Simulation summary

With HSE06, we obtain for La3Cd2Sb3O14 [R-3m, rhombohedral] a calculated band gap of 3.70 eV.

Calculations on K3Sc2NpS6 [C2/m, monoclinic] with HSE06 yield a calculated band gap of 1.84 eV.

With HSE06, we obtain for CdO (cadmium monoxide) [R3m, rhombohedral] a calculated band gap of 1.06 eV. As measured, CdO (Fm-3m) has an optical gap of 2.3 eV (direct).

With HSE06, we obtain for Ra2OAtF [C2/m, monoclinic] a calculated band gap of 3.46 eV.

Calculations on C12H8Br2S [Pc, monoclinic] with HSE06 yield a calculated band gap of 3.07 eV.

Calculations on Ba2La2Se5 [Cmce, orthorhombic] with HSE06 yield a calculated band gap of 2.13 eV.

With HSE06, we obtain for vacancy-ordered double perovskite Cs2WCl6 [Fm-3m] a calculated band gap of 1.43 eV.

Calculations on Lu7YO12 [I2_12_12_1, orthorhombic] with r2SCAN yield a calculated band gap of 4.12 eV.

With r2SCAN+rVV10, we obtain for K3MgBr5 [I4/mcm, tetragonal] a calculated band gap of 4.25 eV.

Calculations on KGa2VO6 [C2/c] with HSE06 yield a calculated band gap of 4.58 eV.

Calculations on Tl3Sc(PO4)2 [P-3m1, trigonal] with HSE06 yield a calculated band gap of 4.62 eV.

Calculations on CeAgCl6 [C2/m, monoclinic] with HSE06 yield a calculated band gap of 1.41 eV.